r²SCAN run on N_O defect in a-In-Ga-Zn-O with a cation ratio of In:Ga:Zn = 10:1:1, mean over sites (remark: a learned potential made the glass; not checked against measurements, and a related check on crystals missed) finished: (+1/-1) thermodynamic transition level above the valence band edge = 0.77 eV
LAK on r²SCAN geometries run on amorphous multicomponent oxide with In, Ga and Zn cations in a mole ratio of 2:1:3, O atom (bonded to 3 In; to 3 In and 1 Zn without the defect; 2.41 Å from the defect) at an O vacancy holding one H (charge -1; as H on metal; the missing O was bonded to 1 In, 2 Ga and 1 Zn; nearest metals Ga at 1.3 Å, In at 1.7 Å, Zn at 2.7 Å, Ga at 3.1 Å and Zn at 3.3 Å) (remark: such values missed their lab check; a learned potential made the glass; metals trap two of the electrons, and in HSE06 such forms are almost never as stable as charge +1; the sign means little, as η is near 1) finished: C_Q(¹⁷O) = -3.85 MHz
HSE06 on r²SCAN+rVV10 geometries run on ZrO2 with the monoclinic P21/c structure and 6.25% cationic substitution by Ge, clamped to the polar phase's (111) plane at +2% biaxial strain, in its own lowest orientation, one quasi-random Zr30Ge2O64 cell (remark: not checked against measurements; the polar phase is strongly distorted) finished: offset of the highest occupied level from that of the polar Pca2_1 film, aligned at the anions = 0.08 eV, ΔE_C relative to the polar Pca21 film (aligned at the anions) = -0.30 eV
ωB97M-V//ωB97X-D3(BJ) run on electron-impact fragmentation of PtCl(CO)2 gas into the cation Pt(CO)2⁺ and the atomic anion Cl⁻ (remark: not checked against measurements) finished: E_th (thermochemical, 0 K) = 7.26 eV
rev-vdW-DF2//r²SCAN+rVV10 run on Au(100) slab, initially bare, with Br surface coverage of 3.0 atoms per square nanometre, 1.34 nm² cell (remark: r2SCAN+rVV10 missed its lab check on level shifts) finished: surface work function = 5.66 eV, work-function difference, modified minus unmodified surface = 0.35 eV
PBE0-D3(BJ)//ωB97X-D3(BJ) run on the gas-phase dissociative ionization e⁻ + InCl2(Me-amd) → InCl2⁺ + Me-amd + 2 e⁻, Me-amd: N,N'-dimethylacetamidinato (remark: not checked against measurements) finished: E_th (thermochemical, 0 K) = 11.49 eV
PBEsol (partly with r²SCAN force constants) + T-matrix and Boltzmann transport run on diamond cubic Si, substitutional tellurium (TeSi), charge +2, no free-carrier scattering, 1e20 defects/cm³ (remark: the same calculation in r2SCAN missed its lab check on dopants that give free carriers) finished: average phonon-defect scattering rate at 1 THz = 0.57 ns⁻¹, average phonon-defect scattering rate at 1.5 THz = 4.9 ns⁻¹, average phonon-defect scattering rate at 2 THz = 51 ns⁻¹, average phonon-defect scattering rate at 3 THz = 93 ns⁻¹, average phonon-defect scattering rate at 4 THz = 71 ns⁻¹, average phonon-defect scattering rate at 6 THz = 69 ns⁻¹
r²SCAN + Boltzmann transport with electron-phonon scattering run on B32 CdLi (remark: this method missed its lab check) finished: phonon contribution to the electrical resistivity at 295 K = 8.12 μΩ-cm, electron mean free path λ at 295 K, from the ρλ product and the phonon-limited resistivity = 12.5 nm